DFT results

rev-vdW-DF2 predicts that cyclo[C(CH2)CCHCHCH] adsorbed on Sc/Si-terminated ScSi(010) (axes c < a < b) has a shortest C–Sc bond length between adsorbate and surface of 2.30 Å and a r_max(C–C), adsorbate-internal bonds of 1.50 Å.